First-principles data

BiSbTe3, free-standing 2D crystal; PBE+D3(BJ); EA: 4.15 eV